compound	functional	remark	result
gas-phase dissociative electron attachment e⁻ + Rh(MeCp)(CO)2 → Rh(CO)2⁻ + MeCp	r2SCAN-D4//ωB97X-D3(BJ)	not checked against measurements	thermochemical threshold at 0 K 1.45 eV
loss of one H atom from adsorbed CH3CH2CH2 to the surface, forming CH3CHCH2* and H*, on Si-terminated NbSi2(10-12)	rev-vdW-DF2	-	r(C···H) of the scissile bond in the transition structure 1.79 Å; rigid-slab imaginary frequency at the first-order saddle point, given as a positive number 755 cm⁻¹; net atomic Bader charges summed over the adsorbate in the transition state -0.68 e; ΔZPE‡ (forward) -0.19 eV